First-principles data

We ran DFT (PBEsol) on the band of the antisymmetric Si-O stretch of O bonded to two Si (the highest in wavenumber of 3 such; one mode per cell) on trimethylsilylated amorphous SiO2 (2.1 OSiMe3 nm⁻², 2.1 OH nm⁻²) (1.5 nm² per periodic cell) (remark: not checked against measurements; one small patch, and a learned potential made the glass) and found that its out-of-plane IR intensity per cell is 330 km/mol.

We ran hybrid DFT (HSE06) on an Al substitutional on Ga in GaInZnO4 (R3m) and found that its only stable charge state q is 0.00 e.

We ran DFT (r2SCAN) on an As substitutional on O in monoclinic HfO2 (q = +1, 3-fold coordinated O site, host O–Hf bond lengths 2.04–2.14 Å) (remark: such values missed their lab check, which had only other elements; the frozen core may make Hf's shifts 10 to 20% too large) and found that its Hf 4f binding energy shift relative to defect-free bulk in the initial-state approximation (single atom 2.3 Å from the defect centre) is -0.02 eV, its Hf 4f binding energy shift relative to defect-free bulk in the initial-state approximation (single atom 2.4 Å from the defect centre) is 0.14 eV, its Hf 4f binding energy shift relative to defect-free bulk in the initial-state approximation (single atom 2.7 Å from the defect centre) is 0.45 eV and its Hf 4f binding energy shift relative to defect-free bulk in the initial-state approximation (single atom 3.2 Å from the defect centre) is 0.16 eV.